Computed values

With r²SCAN, we obtain for OsZrSi (P-62m, #189) (spin-restricted) a mass density of 10.76 g/cm3, an E_coh per atom of 7.06 eV/atom and a Fermi-level density of states of 0.444 per eV per atom.

With r²SCAN+rVV10, we obtain for tetragonal WBaO4 a mass density of 6.45 g/cm3, an energy above the lowest-energy combination of other phases of -67 meV atom⁻¹ and an E_coh per atom of 6.57 eV/atom. As measured, it has a density of 6.4 g/cm³ (tetragonal).